{"formula": "CuCoSi4", "sg": "R-3m, No. 166", "case": "As at the Si position (10-fold site), biaxially strained by +4.5% in the (0001) plane ({111} in cubic notation), substituted fraction 1/16", "xc": "GGA-PBEsol", "substitution energy [eV]": 0.46}
{"formula": "SnGeSi14", "sg": "P-42m", "case": "Al substituting for Si (site 1 of 5), 1 in 28", "xc": "DFT-LDA", "remark": "doubtful: it includes the strain energy of another functional's geometry", "substitution energy [eV]": 0.69}
{"formula": "CrWS2Se2", "sg": "P3m1, No. 156", "case": "As at the S position (next to 3 Cr), site fraction 1/8", "xc": "rev-vdW-DF2", "substitution energy [eV]": 1.47}
{"formula": "ZrHfCN", "sg": "R3m, No. 160", "case": "P at the C position, site fraction 1/7", "xc": "GGA-PBE", "substitution energy [eV]": 1.18}
{"formula": "half-Heusler NiLuSb", "sg": "F-43m, No. 216", "case": "Hf at the Lu position, site fraction 1/8", "xc": "revPBE", "remark": "doubtful: it includes the strain energy of another functional's geometry", "substitution energy [eV]": 0.76}
{"formula": "WSiC2", "sg": "P3m1, No. 156", "case": "Ga at the Si position (site 2 of 3), site fraction 1/12", "xc": "GGA-PBE", "substitution energy [eV]": 1.08}
{"formula": "2H-silicon carbide", "sg": "P6_3mc, No. 186", "case": "B at the Si position, -0.75% biaxial strain in the (0001) plane, 1/18 doping", "xc": "MACE-MPA-0+D3(BJ) (machine-learned potential)", "substitution energy [eV]": 1.69}
{"formula": "GeSe2 (germanium diselenide)", "case": "Zr at the Ge position in a sheet, site fraction 1/12", "xc": "GGA-PBE", "substitution energy [eV]": -3.05}
{"formula": "HgZnTe2", "sg": "R3m", "case": "In substituting for Zn, 1 in 7", "xc": "MACE-MPA-0+D3(BJ) (machine-learned potential)", "substitution energy [eV]": 0.53}
{"formula": "ordered Ge0.875Si0.125", "sg": "P3m1, No. 156", "case": "B at the Si position, site fraction 1/4", "xc": "GGA-PBEsol", "remark": "doubtful", "substitution energy [eV]": 0.90}
{"formula": "W2B (ditungsten boride)", "sg": "I4/mcm, No. 140", "case": "Mo at the W position, site fraction 1/16", "xc": "DFT-LDA", "remark": "doubtful: it includes the strain energy of another functional's geometry", "substitution energy [eV]": -0.11}
{"formula": "RhLi4H4", "sg": "I4/m, No. 87", "case": "Ni at the Rh position, site fraction 1/4", "xc": "PET-OMat-S (machine-learned potential)", "substitution energy [eV]": 1.10}
{"formula": "ordered Hf0.5Zr0.5S1.5Se0.5", "sg": "Pm, No. 6", "case": "P at the S position (site 3 of 3), site fraction 1/12", "xc": "PBE+D3(BJ)", "substitution energy [eV]": 2.63}
{"formula": "ordered Hf0.75Ti0.25N", "sg": "Pm-3m, No. 221", "case": "Nb at the Ti position, site fraction 1/4", "xc": "MACE-MPA-0 (machine-learned potential)", "substitution energy [eV]": 1.46}
{"formula": "K3Au3Sb2", "sg": "R-3m", "case": "Zn substituting for Au, 1 in 12", "xc": "GGA-PBE", "remark": "doubtful", "substitution energy [eV]": 0.69}
{"formula": "Sc2InN3", "sg": "P-3m1", "case": "C substituting for N (next to 3 In and 3 Sc), 1 in 12", "xc": "MACE-MPA-0 (machine-learned potential)", "substitution energy [eV]": 2.60}